First-principles data

Calculations on MoF6 adsorbed on clean (100)-oriented TiC surface (1.21 nm² periodic slab, gas held at 10 Pa) with transition-state theory on r2SCAN+rVV10 (remark: not checked against measurements) yield a log10 of the equilibrium fractional coverage by the intact molecule at 250 °C, ignoring reactions of 0.0.